compound & symmetry & functional & atomic volume [Å³ per atom] \\
\hline
Ba$_2$Ca$_2$BiTe$_2$Br & I4/mmm & r²SCAN & 39.0 \\
Ga$_4$Bi$_3$Sb & P-43m & LDA & 29.8 \\
HfZrMoTe$_6$ & P3m1 & LDA & 25.9 \\
Hg$_4$STe$_3$ & P3m1 & PBEsol+D3(BJ) & 31.1 \\
Cs$_3$KS$_2$ & P-4m2 & SevenNet-l3i5+D3(BJ) (machine-learned potential) & 42.1 \\
Hf$_4$BN$_3$ & Pm-3m & GGA-PBEsol & 11.8 \\
Pb$_6$Se$_3$S$_2$ & C2/m & GGA-PBEsol & 28.3 \\
MgHgSn$_2$As$_4$ & I-4 & HSE & 28.0 \\